Computed values

| Compound | Space group | Method | Calculated band gap E_g [eV] | expt. |
|---|---|---|---|---|
| B1 barium monoxide | - | LC-ωPBE | 8.6 | band gap = 4.2 eV (single crystal) |
| cesium gold iodide (Cs₃AuI₂) | I4/mmm, no. 139 | N12 | 3.0 | - |